With r²SCAN, we obtain for Zn2HgMg3Cd2S8 (C2) a mean distance from Hg to its 4 nearest neighbours of 2.565 Å and a mean distance from Mg to its 4 nearest neighbours of 2.447 Å.

Calculations on HgZn3SSeTe2 (Fmm2) with r²SCAN yield a mean distance from Hg to its 4 nearest neighbours of 2.720 Å.

With PBEsol, we obtain for MgHg3STe3 (Pm) a mean distance from Hg to its 4 nearest neighbours of 2.757 Å.

With r²SCAN, we obtain for Hg2Zn3Se2Te3 (Imm2) a mean distance from Hg to its 4 nearest neighbours of 2.782 Å.

Calculations on Hg3ZnCd2S5Te (P1) with HSE06 yield a mean distance from Hg to its 4 nearest neighbours of 2.613 Å.

Calculations on Cu4AuHgSb2S8 (Amm2) with r²SCAN yield a mean distance from Hg to its 4 nearest neighbours of 2.572 Å.

With r²SCAN, we obtain for Hg2CdSe3 (Cmc21) a mean distance from Hg to its 4 nearest neighbours of 2.682 Å.

Calculations on HgMg2Se3 (Cc) with HSE06 yield a mean distance from Hg to its 4 nearest neighbours of 2.677 Å.

With r²SCAN, we obtain for Sn2Hg3CdSi2P8 (C2) a mean distance from Hg to its 4 nearest neighbours of 2.570 Å and a mean distance from Cd to its 4 nearest neighbours of 2.514 Å.

With r²SCAN, we obtain for Hg2ZnTe3 (Cmc21) a mean distance from Hg to its 4 nearest neighbours of 2.846 Å.

With HSE06, we obtain for Cd3HgGe2Te8 (C2) a mean distance from Hg to its 4 nearest neighbours of 2.845 Å and a mean distance from Cd to its 4 nearest neighbours of 2.847 Å.

Calculations on Hg3ZnCu2B2Se8 (C2) with r²SCAN yield a mean distance from Hg to its 4 nearest neighbours of 2.691 Å and a mean distance from Zn to its 4 nearest neighbours of 2.483 Å.

Calculations on Hg3SSe2 (Cc) with r²SCAN yield a mean distance from Hg to its 4 nearest neighbours of 2.645 Å.

With r²SCAN, we obtain for MgHg3O2S2 (C2) a mean distance from Hg to its 4 nearest neighbours of 2.426 Å and a mean distance from Mg to its 4 nearest neighbours of 2.212 Å.